Computed values

[r2SCAN] Ho5 Tl3 (P63/mcm): L* value = 78, CIELAB a* (+ red, − green) = -3, CIELAB b* = 9, chroma C* = 9
[r2SCAN] C1 N2 O1 Sc4 (I4/mmm): L* value = 62, CIELAB a* (+ red, − green) = 0.00, CIELAB b* = -2, chroma C* = 2
[r2SCAN] Cu4 In6 Y1 (I-42m): L* value = 87, CIELAB a* (+ red, − green) = 0.00, CIELAB b* = -1, chroma C* = 1
[r2SCAN] Ca2Ir4ZnP3 (P-4m2): L* value = 78, CIELAB a* (+ red, − green) = -2, CIELAB b* = 5, chroma C* = 5
[r2SCAN] Ag1 Al1 Li2 (F-43m): L* value = 96, CIELAB a* (+ red, − green) = -6, CIELAB b* = 19, chroma C* = 20
[r2SCAN] In1 Rh1 Ru1 Sc1 (F-43m): L* value = 72, CIELAB a* (+ red, − green) = 4, CIELAB b* = 2, chroma C* = 5
[r2SCAN] As1 Pt1 Y1 (P63/mmc): L* value = 72, CIELAB a* (+ red, − green) = -1, CIELAB b* = 4, chroma C* = 4
[r2SCAN] Cu1 Ga2 La1 Pd2 (Cmmm): L* value = 78, CIELAB a* (+ red, − green) = 2, CIELAB b* = 9, chroma C* = 9
[r2SCAN] Rh1 Sc1 Zr2 (P4mm): L* value = 79, CIELAB a* (+ red, − green) = 1, CIELAB b* = 5, chroma C* = 5
[r2SCAN] Co1 La2 Mg1 Zn1 (P4/mmm): L* value = 79, CIELAB a* (+ red, − green) = 3, CIELAB b* = 3, chroma C* = 4
[r2SCAN] Ti5Te (P-62m): L* value = 81, CIELAB a* (+ red, − green) = 4, CIELAB b* = 1, chroma C* = 4
[r2SCAN] Al1 Au8 (I4/mmm): L* value = 84, CIELAB a* (+ red, − green) = 13, CIELAB b* = 16, chroma C* = 21
[r2SCAN] Al1 Rh3 Y2 (R-3m): L* value = 80, CIELAB a* (+ red, − green) = 0.00, CIELAB b* = -2, chroma C* = 2
[r2SCAN] In1 Pd3 (Pm-3m): L* value = 85, CIELAB a* (+ red, − green) = -1, CIELAB b* = 7, chroma C* = 7
[r2SCAN] body-centered cubic mercury: L* value = 80, CIELAB a* (+ red, − green) = 0.00, CIELAB b* = -5, chroma C* = 5
[r2SCAN] Co1 Ge1 Ni1 Zn1 (F-43m): L* value = 73, CIELAB a* (+ red, − green) = -1, CIELAB b* = -1, chroma C* = 2
[r2SCAN] Ca2 Pt1 Si3 (P6/mmm): L* value = 69, CIELAB a* (+ red, − green) = -5, CIELAB b* = -4, chroma C* = 6
[r2SCAN] Mg1 Mo6 S8 (R-3): L* value = 72, CIELAB a* (+ red, − green) = 3, CIELAB b* = 6, chroma C* = 7
[r2SCAN] Ge3 La2 Pd4 Y1 (P-4m2): L* value = 74, CIELAB a* (+ red, − green) = -4, CIELAB b* = 3, chroma C* = 5
[r2SCAN] Ge1 Nb1 Ru1 (Pnma): L* value = 79, CIELAB a* (+ red, − green) = 0.00, CIELAB b* = 2, chroma C* = 2
[r2SCAN] MgIrPdGa (F-43m): L* value = 78, CIELAB a* (+ red, − green) = 0.00, CIELAB b* = 7, chroma C* = 7
[r2SCAN] Ag2 Au1 Cu2 Pd2 (C2/m): L* value = 82, CIELAB a* (+ red, − green) = 1, CIELAB b* = 6, chroma C* = 6
[r2SCAN] Pb2 Pd3 S2 (R-3m): L* value = 74, CIELAB a* (+ red, − green) = 0.00, CIELAB b* = -1, chroma C* = 1
[r2SCAN] Ba2Pt4Sn3Ge (P-4m2): L* value = 82, CIELAB a* (+ red, − green) = 1, CIELAB b* = 16, chroma C* = 16